First-principles data

r2SCAN+rVV10 run on (111)-oriented silicon with H termination (1 H per surface Si), reaction Si-H* + SiCl4 → Si-SiCl3* + HCl (ligand exchange on a hydrogen-ended surface), cell area 1.15 nm² (remark: not checked against measurements) finished: initial-state adsorption energy ΔE_ads (negative if energetically favourable) = -0.27 eV, E(separated products) − E(separated reactants) = 0.56 eV, reaction energy ΔE at the best site sampled, with reactants and products at infinite separation = 0.50 eV, ΔE (separated reactants → adsorbed products, before desorption) = 0.36 eV, desorption energy of the gas-phase product = 0.20 eV
ωB97M-V//r2SCAN+rVV10 run on amorphous SiO₂ surface with 4.1 OH nm⁻², etch step (*O)SiF3 + H2O(g) → *OH + SiF3(OH)(g) (H2O breaking the last Si-O back bond; once the site has reacted with 2 HF), Si site, starting bonds (Å): F 1.56, F 1.57, F 1.57, O 1.60, cell 1.45 nm² (remark: not checked against measurements; one patch of a glass that a learned potential made; one site of one small amorphous model; the surface is metastable, as it has a lower form) finished: initial-state adsorption energy E_ads (negative values indicate binding) = -0.49 eV, E_rxn, isolated reactants to isolated products = 0.39 eV, lowest reaction energy found among the sites, separated reactants to separated products = 0.17 eV, reaction energy before product desorption, relative to the separated reactants = -0.34 eV